DFT results

According to HISS, a Ga vacancy with added 2 H near the interface of amorphous Al2O3 on amorphous InGa3Zn2O8 (2.2 Å into the amorphous InGa3Zn2O8 from interface 1) (remark: one site in one model; a metastable level in HSE06; the glass itself may hold the carrier; the same calculation in HSE06 missed its lab check) has a trap energy ET − EV for the 0/-1 transition, with respect to the a-InGa3Zn2O8 valence band of 0.98 eV.